Computed values

- beta-Si$_3$N$_4$ (0001) (clean surface), surface N atom (bonded to 3 Si; 0.4 Å below the adsorbate-free surface's top heavy atom) beside reacted CHF3 (split into CHF (on N) and 2 × F (on Si)), at a coverage of 0.67/nm²: r2SCAN ΔSCF on r2SCAN+rVV10 geometries (remark: its lab check passed, but had no case like this; the surface is metastable, as it has a lower form; other products may be lower) binding energy E$_b$ of the nitrogen 1s level with respect to the vacuum level of the surface without adsorbates (calibrated to one measured line) 403.37 eV, N 1s relative binding energy (substrate line set to zero) 0.73 eV, N 1s BE shift from the substrate line (initial-state part only) 1.10 eV, screening component of the substrate-referenced nitrogen 1s binding-energy shift -0.37 eV
- clean Cu(100), N atom (in C6H18N3Ti; bonded to 2 C and Ti; one of 2 alike) of the adsorbed product of the step Ti(NMe2)4 → Ti(NMe2)3* + NMe2*, at a coverage of 0.99/nm²: PBEsol ΔSCF on r2SCAN+rVV10 geometries (remark: its lab check passed, but had no case like this; the product may have lower forms) N 1s core-level binding energy relative to E$_F$ (calibrated against one experimental peak) 398.24 eV
- bare Ge(100), with buckled dimers (p(2×2)), N atom (bonded to 2 C and Hf, and to Ge of the surface; one of 2 alike) of intact adsorbed Hf(NMe2)4, coverage 0.78 per nm²: PBEsol ΔSCF on r2SCAN+rVV10 geometries (remark: its lab check passed, but had no case like this) binding energy E$_b$ of the nitrogen 1s level with respect to the vacuum level of the surface without adsorbates (calibrated to one measured line) 403.82 eV
- hydroxylated monoclinic HfO2(-111), with 2.3 terminal OH, 2.3 bridging OH and 2.3 H2O per nm², N atom (in C6H18N3Sn; bonded to 2 C and Sn) of the adsorbed product of the step O-H* + Sn(NMe2)4 → O-Sn(NMe2)3* + HNMe2, coverage 0.76 per nm²: PBEsol ΔSCF on r2SCAN+rVV10 geometries (remark: its lab check passed, but had no case like this; the product may have lower forms) binding energy E$_b$ of the nitrogen 1s level with respect to the vacuum level of the surface without adsorbates (calibrated to one measured line) 402.52 eV
- Al$_2$O$_3$ on InGaZn$_4$O$_7$ (both amorphous), added N atom (bonded to 4 Al at 1.84 to 1.86 Å; 2.1 Å into the amorphous Al2O3 from the interface) at an O vacancy with 2 N in place of 2 O beside it (charge 0; 0.7 Å into the amorphous Al2O3 from the interface) in a stack: r2SCAN ΔSCF on HSE06 geometries (remark: atoms' shifts narrowly missed their lab check; one small model of the interface; includes a wider rearrangement of the stack; atoms move off their sites) core-level N 1s binding energy (on a scale that puts the mean O 1s line of the amorphous Al2O3 at 531 eV, calibrated to one measured line of each element) 396.43 eV
- clean GaN(10$\bar{1}$0) slab, surface N atom (bonded to 3 Ga, and to C of the adsorbate; level with the adsorbate-free surface's top heavy atom; one of 2 alike) beside intact adsorbed hexafluorobutadiene, at a coverage of 1.01/nm²: r2SCAN ΔSCF on r2SCAN+rVV10 geometries (remark: its lab check passed, but had no case like this) binding energy E$_b$ of the nitrogen 1s level with respect to the vacuum level of the surface without adsorbates (calibrated to one measured line) 402.59 eV, N 1s relative binding energy (substrate line set to zero) 0.80 eV, N 1s BE shift from the substrate line (initial-state part only) 0.16 eV, screening component of the substrate-referenced nitrogen 1s binding-energy shift 0.64 eV
- (101) surface of α-cristobalite SiO$_2$ with a single-silanol density of 4.9 nm⁻², N atom (in C6H20N4Ta; bonded to 2 C and Ta; accepting an H bond from O) of the adsorbed product of the step O-Ta(NMe2)4* + NH3 → O-Ta(NH2)(NMe2)3* + HNMe2 (earlier: Ta(NMe2)5 binds at O-H and loses NMe2 as HNMe2), at a coverage of 0.61/nm²: PBEsol ΔSCF on r2SCAN+rVV10 geometries (remark: its lab check passed, but had no case like this; the product may have lower forms) binding energy E$_b$ of the nitrogen 1s level with respect to the vacuum level of the surface without adsorbates (calibrated to one measured line) 404.32 eV
- clean TiN(100) slab, N atom (in C10H24N3W; bonded to 2 C and W, and to Ti of the surface) of the adsorbed product of the step W(NtBu)2(NMe2)2 → W(NtBu)2(NMe2)* + NMe2*, at a coverage of 0.86/nm²: PBEsol ΔSCF on r2SCAN+rVV10 geometries (remark: its lab check passed, but had no case like this; the product may have lower forms) N 1s core-level binding energy relative to E$_F$ (calibrated against one experimental peak) 399.33 eV, N 1s relative binding energy (substrate line set to zero) 1.90 eV
- ruthenium (0001) bearing a complete H adlayer in the fcc positions, N atom (bonded to 2 H and C, and to Ru of the surface) of intact adsorbed MeNH2, at a coverage of 0.99/nm²: r2SCAN ΔSCF on r2SCAN+rVV10 geometries (remark: its lab check passed, but had no case like this) N 1s core-level binding energy relative to E$_F$ (calibrated against one experimental peak) 399.61 eV
- bare bixbyite In2O3(111), N atom (bonded to 2 C and Hf; one of 2 alike) of intact adsorbed Hf(NMe2)4, coverage 0.56 per nm²: r2SCAN ΔSCF on r2SCAN+rVV10 geometries (remark: its lab check passed, but had no case like this) binding energy E$_b$ of the nitrogen 1s level with respect to the vacuum level of the surface without adsorbates (calibrated to one measured line) 402.92 eV
- chlorinated α-phase Al$_2$O$_3$(0001) bearing 5.1 terminal chlorine (Cl) and 5.1 bridging OH groups per nm², N atom (in C9H24HfN3; bonded to 2 C and Hf, and to Al of the surface; one of 2 alike) of the adsorbed product of the step O-H* + Hf(NEtMe)4 → O-Hf(NEtMe)3* + HNEtMe, at a coverage of 0.73/nm²: HSE06 ΔSCF on r2SCAN+rVV10 geometries (remark: its lab check passed, but had no case like this; the product may have lower forms) binding energy E$_b$ of the nitrogen 1s level with respect to the vacuum level of the surface without adsorbates (calibrated to one measured line) 405.41 eV
- hydroxylated wurtzite ZnO(0001) (5.6 bridging OH/nm²), N atom (in C2H7GaNO; bonded to 2 C and Ga, and to Zn of the surface) of the adsorbed product of the step O-Ga(NMe2)2* + H2O → O-Ga(NMe2)(OH)* + HNMe2 (earlier: Ga(NMe2)3 monomer binds at O-H and loses NMe2 as HNMe2), at a coverage of 0.92/nm²: PBEsol ΔSCF on r2SCAN+rVV10 geometries (remark: its lab check passed, but had no case like this; the slab has an unscreened polarization field; the slab's own field lowers the top's lines by roughly 0.2 eV against the substrate's; the product may have lower forms) binding energy E$_b$ of the nitrogen 1s level with respect to the vacuum level of the surface without adsorbates (calibrated to one measured line) 401.93 eV